According to PBE+D3(BJ), 2H-niobium disulphide has a lowest zone-center optical phonon frequency (negative if imaginary) of 20.37 cm^-1. According to GFN1-xTB (tight binding), tetragonal ordered Ga0.75Al0.25As in I-42m (uniaxial strain ∥ [100]: +3%, transverse dimensions constant) has a lowest zone-center optical phonon frequency (negative if imaginary) of 63.10 cm^-1. According to DFT-LDA, MnFe2 in P-3m1 (-3% biaxial strain in the (0001) plane) has a lowest zone-center optical phonon frequency (negative if imaginary) of 170.6 cm^-1. According to PET-OMAD-S (machine-learned potential), Ga4Al4As7Sb in Pm has a lowest zone-center optical phonon frequency (negative if imaginary) of 44.86 cm^-1. At the SevenNet-l3i5 (machine-learned potential) level, monoclinic In3Ga2As2Sb3 in Cm shows a lowest zone-center optical phonon frequency (negative if imaginary) of 36.49 cm^-1. According to PBE+D3, trigonal GaAl2As3 in P3m1 (at the lattice parameters of GaAl2P3) has a lowest zone-center optical phonon frequency (negative if imaginary) of 51.96 cm^-1. At the PET-MAD-S 1.6 (machine-learned potential) level, trigonal Ta5MoC6 in P-3m1 shows a lowest zone-center optical phonon frequency (negative if imaginary) of 66.59 cm^-1. According to DFT (PBE), tetragonal tin(II) fluoride (SnF2) in P41212 (+2% isotropic strain within the (110) plane) has a lowest zone-center optical phonon frequency (negative if imaginary) of 25.87 cm^-1, an average high-frequency dielectric constant of 3.109 and an orientationally averaged refractive index in the long-wavelength limit of 1.763.